Simulation summary

Compound & Symmetry & Functional & Remark & Formation energy from the elements [eV per atom] \\
\hline
Ti₄InMgC₂ & P6̄m2 & PBEsol & - & -0.64 \\
ordered Al₂Se₀.₅S₂.₅ & Cm & rVV10 & - & -1.14 \\
PtMn₃B₂ & Fmm2 & MACE-MPA-0 (machine-learned potential) & - & -0.29 \\
YNi₃Al₂ & Cmmm & r2SCAN-L & doubtful: it includes the strain energy of another functional's geometry & -0.60 \\
ordered ZnS₀.₂Te₀.₈ & R3m & vdW-DF-cx & - & -0.38 \\
LaYAuZn & F-43m & AM05 & - & -0.44 \\
Rh₄Sn₃Pb₅ & P4̄3m & PBEsol & - & -0.17 \\
SrMgZn₂F₈ & Cmmm & r2SCAN & - & -3.24 \\